Computed values

uncovered (110) face of molybdenum, C atom (bonded to H and 2 C, and to Mo of the surface; one of 2 alike) of intact adsorbed HfCp2Me2, surface concentration Γ = 0.89 nm⁻² by r2SCAN ΔSCF on r2SCAN+rVV10 geometries (remark: its lab check passed, but had no case like this; partly dissociated, with a bond stretched by over 18%; at best metastable, as a reacted form is lower) -> core-level C 1s binding energy (from the Fermi level, calibrated to one measured line) 284.06 eV
bare Si(100) slab with p(2×2) dimer buckling, C atom (in C2H5; bonded to 2 H and C, and to Si of the surface) of reacted GaEt3 (split into C4H10Ga (on Si) and C2H5 (on Si)), surface concentration Γ = 0.85 nm⁻² by r2SCAN ΔSCF on r2SCAN+rVV10 geometries (remark: its lab check passed, but had no case like this; other products may be lower) -> core-level C 1s binding energy (from the vacuum level of the adsorbate-free surface, calibrated to one measured line) 289.21 eV
bare β-Ga2O3 (010) surface, C atom (in C2H5S; bonded to 3 H and C) of reacted EtSH (split into C2H5S (on Ga) and H (on O)), surface concentration Γ = 0.73 nm⁻² by HSE06 ΔSCF on r2SCAN+rVV10 geometries (remark: its lab check passed, but had no case like this; the surface is metastable, as it has a lower form; other products may be lower) -> core-level C 1s binding energy (from the vacuum level of the adsorbate-free surface, calibrated to one measured line) 290.69 eV
0.25 ML O(fcc)/Ir(111)-(2×2), C atom (in C2H5; bonded to 3 H and C; one of 2 alike) of reacted GaEt3 (split into C2H5Ga (on Ir and O), C2H5 (on O) and C2H5 (on Ir)), surface concentration Γ = 0.98 nm⁻² by r2SCAN ΔSCF on r2SCAN+rVV10 geometries (remark: its lab check passed, but had no case like this; other products may be lower) -> core-level C 1s binding energy (from the Fermi level, calibrated to one measured line) 283.46 eV
amorphous Al2O3 with 7.2 OH per nm², C atom (bonded to 2 F, and to O and Al of the surface) of intact adsorbed CF2, coverage 0.90 per nm² by r2SCAN ΔSCF on r2SCAN+rVV10 geometries (remark: its lab check passed, but had no case like this; one small patch, and a learned potential made the glass; the surface is metastable, as it has a lower form; at best metastable, as a reacted form is lower; a bond of the surface opens) -> core-level C 1s binding energy (from the vacuum level of the adsorbate-free surface, calibrated to one measured line) 294.25 eV
MgO(100) (clean surface), C atom (in C5H7O2; bonded to 3 H and C; one of 2 alike) of reacted acetylacetone (enol) (split into C5H7O2 (on Mg) and H (on O)), surface concentration Γ = 0.71 nm⁻² by HSE06 ΔSCF on r2SCAN+rVV10 geometries (remark: other products may be lower) -> core-level C 1s binding energy (from the vacuum level of the adsorbate-free surface, calibrated to one measured line) 289.56 eV
amorphous InGaZnO4 with 6.9 OH per nm², C atom (bonded to H, O and 2 C) of intact adsorbed iPrOH, coverage 0.86 per nm² by r2SCAN ΔSCF on r2SCAN+rVV10 geometries (remark: its lab check passed, but had no case like this; one small patch, and a learned potential made the glass; the surface is metastable, as it has a lower form) -> core-level C 1s binding energy (from the vacuum level of the adsorbate-free surface, calibrated to one measured line) 291.77 eV
TiN(100) (clean surface), C atom (bonded to F and 2 C; one of 2 alike) of intact adsorbed hexafluorobutadiene, surface concentration Γ = 0.86 nm⁻² by PBEsol ΔSCF on r2SCAN+rVV10 geometries (remark: its lab check passed, but had no case like this; partly dissociated, with a bond stretched by over 18%; at best metastable, as a reacted form is lower) -> core-level C 1s binding energy (from the Fermi level, calibrated to one measured line) 286.49 eV
gaseous (hexafluoroacetylacetonato)(vinyltrimethylsilane)copper (Cu(hfac)(vtms)), C atom (bonded to H and 2 C), isolated molecule by RPBE ΔSCF on r2SCAN+rVV10 geometries (remark: its lab check passed, but lacked some of these elements) -> core-level C 1s binding energy (from the vacuum level, calibrated to one measured line) 290.50 eV, core-level C 1s binding-energy shift (relative to C bonded to 4 H in gaseous CH4) -0.34 eV
(101) surface of α-cristobalite SiO2 with a single-silanol density of 4.9 nm⁻², C atom (in C2H6InO3; bonded to 3 H and In) of the adsorbed product of the step O-InMe2* + O3 → O-InMe(OOOMe)* (earlier: InMe3 binds at O-H and loses Me as CH4), surface concentration Γ = 0.61 nm⁻² by r2SCAN ΔSCF on r2SCAN+rVV10 geometries (remark: its lab check passed, but had no case like this; the product may have lower forms) -> core-level C 1s binding energy (from the vacuum level of the adsorbate-free surface, calibrated to one measured line) 289.90 eV
uncovered (0001) face of ruthenium, C atom (bonded to 2 H and 2 C) of intact adsorbed 3-hexyne, surface concentration Γ = 0.99 nm⁻² by PBEsol ΔSCF on r2SCAN+rVV10 geometries (remark: its lab check passed, but had no case like this) -> core-level C 1s binding energy (from the Fermi level, calibrated to one measured line) 284.63 eV
clean NiSi(010) surface (indexed in Pnma with b as the shortest axis), C atom (bonded to 2 H, C and Ga, and to Ni of the surface) of intact adsorbed GaEt3, surface concentration Γ = 0.89 nm⁻² by r2SCAN ΔSCF on r2SCAN+rVV10 geometries (remark: its lab check passed, but had no case like this; the thin slab distorts; the surface is metastable, as it has a lower form; partly dissociated, with a bond stretched by over 18%; at best metastable, as a reacted form is lower) -> core-level C 1s binding energy (from the Fermi level, calibrated to one measured line) 283.45 eV
RuAl(110) (clean surface), C atom (bonded to H, 2 C and Ru; one of 8 alike) of intact adsorbed RuCp2, surface concentration Γ = 1.00 nm⁻² by PBEsol ΔSCF on r2SCAN+rVV10 geometries (remark: its lab check passed, but had no case like this; at best metastable, as a reacted form is lower; the hole is probably overscreened in this small cell; a charge-transfer final state, so the main line may lie higher) -> core-level C 1s binding energy (from the Fermi level, calibrated to one measured line) 285.33 eV
uncovered (111) face of copper, C atom (bonded to 3 H and Si; one of 3 alike) of intact adsorbed SiMe3(NMe2), surface concentration Γ = 1.14 nm⁻² by RPBE ΔSCF on r2SCAN+rVV10 geometries (remark: its lab check passed, but had no case like this; the hole is probably overscreened in this small cell) -> core-level C 1s binding energy (from the Fermi level, calibrated to one measured line) 284.19 eV
clean CoSi2(111) surface with Si–Co–Si trilayer termination, C atom (bonded to 3 H and C; C-C 1.48 Å) of intact adsorbed acetylacetone (enol), surface concentration Γ = 0.91 nm⁻² by RPBE ΔSCF on r2SCAN+rVV10 geometries (remark: its lab check passed, but had no case like this) -> core-level C 1s binding energy (from the Fermi level, calibrated to one measured line) 285.17 eV
hydroxylated (-111) face of monoclinic-phase ZrO2 bearing 4.5 bridging OH groups per square nanometer, C atom (in C5H9O2; bonded to 2 O and C) of reacted tBuCOOH (split into C5H9O2 (on Zr) and H (on O)), surface concentration Γ = 0.75 nm⁻² by PBEsol ΔSCF on r2SCAN+rVV10 geometries (remark: its lab check passed, but had no case like this; other products may be lower; less sure, as electrons probably drifted into a level that the hole pulls down) -> core-level C 1s binding energy (from the vacuum level of the adsorbate-free surface, calibrated to one measured line) 292.95 eV
(0001)-oriented β-Si3N4 with surface concentrations of 6.0 × 10¹⁴ NH2/cm² and 6.0 × 10¹⁴ NH/cm², C atom (bonded to H, O and 2 C; one of 4 alike) of intact adsorbed Hf(OiPr)4, surface concentration Γ = 0.67 nm⁻² by r2SCAN ΔSCF on r2SCAN+rVV10 geometries (remark: its lab check passed, but had no case like this) -> core-level C 1s binding energy (from the vacuum level of the adsorbate-free surface, calibrated to one measured line) 290.48 eV
gaseous bis(N,N'-diisopropylacetamidinato)magnesium (Mg(iPr-amd)2), C atom (bonded to 3 H and C; C-C 1.52 Å; one of 8 alike), free molecule by RPBE ΔSCF on r2SCAN+rVV10 geometries (remark: its lab check passed, but lacked some of these elements) -> core-level C 1s binding energy (from the vacuum level, calibrated to one measured line) 289.93 eV, core-level C 1s binding-energy shift (relative to C bonded to 4 H in gaseous CH4) -0.91 eV
gaseous tetrakis(tert-butoxo)hafnium (Hf(OtBu)4), C atom (bonded to O and 3 C; one of 4 alike), free molecule by HSE06 ΔSCF on r2SCAN+rVV10 geometries (remark: its lab check passed, but lacked some of these elements) -> core-level C 1s binding energy (from the vacuum level, calibrated to one measured line) 291.85 eV, core-level C 1s binding-energy shift (relative to C bonded to 4 H in gaseous CH4) 1.01 eV
HfO2(-111) (monoclinic, hydroxylated, 2.3 terminal OH nm⁻² + 2.3 bridging OH nm⁻²), C atom (bonded to 2 C and F) of intact adsorbed hexafluorobutadiene, surface concentration Γ = 0.76 nm⁻² by HSE06 ΔSCF on r2SCAN+rVV10 geometries (remark: its lab check passed, but had no case like this; a bond of the surface opens) -> core-level C 1s binding energy (from the vacuum level of the adsorbate-free surface, calibrated to one measured line) 292.43 eV
InP(110) (clean surface), C atom (bonded to O and 2 C; one of 2 alike) of intact adsorbed acetylacetone (enol), surface concentration Γ = 0.68 nm⁻² by PBEsol ΔSCF on r2SCAN+rVV10 geometries (remark: its lab check passed, but had no case like this; less sure, as electrons probably drifted into a level that the hole pulls down) -> core-level C 1s binding energy (from the vacuum level of the adsorbate-free surface, calibrated to one measured line) 291.72 eV
uncovered (111) face of aluminum, C atom (in CH3; bonded to 3 H, and to Al of the surface) of reacted InMe3 (split into C2H6In (on Al) and CH3 (on Al)), surface concentration Γ = 0.91 nm⁻² by RPBE ΔSCF on r2SCAN+rVV10 geometries (remark: its lab check passed, but had no case like this; other products may be lower) -> core-level C 1s binding energy (from the Fermi level, calibrated to one measured line) 283.18 eV
uncovered (111) face of rhodium, C atom (bonded to 3 H and C; C-C 1.51 Å) of intact adsorbed acetylacetone (enol), surface concentration Γ = 1.01 nm⁻² by PBEsol ΔSCF on r2SCAN+rVV10 geometries (remark: its lab check passed, but had no case like this) -> core-level C 1s binding energy (from the Fermi level, calibrated to one measured line) 284.21 eV
pristine (001) facet of C54-type TiSi2, C atom (bonded to 3 H and S) of intact adsorbed MeSH, surface concentration Γ = 0.64 nm⁻² by RPBE ΔSCF on r2SCAN+rVV10 geometries (remark: its lab check passed, but had no case like this; the thin slab distorts; the surface is metastable, as it has a lower form) -> core-level C 1s binding energy (from the Fermi level, calibrated to one measured line) 285.60 eV
uncovered (0001) face of cobalt, C atom (in CH3; bonded to 3 H, and to 3 Co of the surface; one of 2 alike) of reacted Pt(MeCp)Me3 (split into C7H10Pt (on Co) and 2 × CH3 (on Co)), surface concentration Γ = 1.19 nm⁻² by PBEsol ΔSCF on r2SCAN+rVV10 geometries (remark: its lab check passed, but had no case like this; other products may be lower) -> core-level C 1s binding energy (from the Fermi level, calibrated to one measured line) 283.71 eV
gaseous tricarbonyl(2,3-dimethylbutadiene)ruthenium (Ru(dmbd)(CO)3), C atom (bonded to 3 H and C; one of 2 alike), free molecule by HSE06 ΔSCF on r2SCAN+rVV10 geometries (remark: its lab check passed, but lacked some of these elements) -> core-level C 1s binding energy (from the vacuum level, calibrated to one measured line) 290.90 eV, core-level C 1s binding-energy shift (relative to C bonded to 4 H in gaseous CH4) 0.06 eV
uncovered (110) face of tungsten, C atom (in C8H13Pt; bonded to 3 C and Pt) of reacted Pt(MeCp)Me3 (split into C8H13Pt (on W) and CH3 (on W)), surface concentration Γ = 0.88 nm⁻² by PBEsol ΔSCF on r2SCAN+rVV10 geometries (remark: its lab check passed, but had no case like this; other products may be lower) -> core-level C 1s binding energy (from the Fermi level, calibrated to one measured line) 284.68 eV